DFT results

Within r2SCAN, HfFe2P2 (I4/mmm) is found to have a real part ε1 of the complex permittivity for 633 nm light of 2.4 and an imaginary part of the dielectric constant at a wavelength of 633 nm of 14. HfTi4Ir5 (P4/mmm) was studied in r2SCAN, where its absorption cross section per unit volume of a small sphere in water from 400 to 700 nm equals 8.7 μm²/μm³ and its absorption cross section per unit volume of a small sphere in water from 700 to 1350 nm equals 5.0 μm²/μm³. ZrTi5Co6 (Cmmm) was studied in r²SCAN with spin–orbit coupling, where its anisotropy constant K equals 0.017 MJ/m³, its magnetocrystalline energy equals 0.0029 meV per magnetic atom, its μ₀H_K equals 0.11 T, its hardness parameter κ equals 0.38, its theoretical maximum energy product equals 23 kJ/m³ and its spin magnetization equals 0.38 T. Within r²SCAN+rVV10 shifted to the HSE06 gap, HgNpO2(TeO3)2 (C2/m) is found to have an absorption threshold for vertical transitions at α = 1 μm⁻¹ of 4.51 eV, a calculated absorption onset energy minus bandgap of 1.00 eV, an absorption threshold for vertical transitions at α = 10 μm⁻¹ of 5.13 eV, a coefficient of direct absorption for 589 nm light of 0.00 per μm and a photovoltaic efficiency limit of a 0.5 μm film from direct optical transitions of 0.0 %.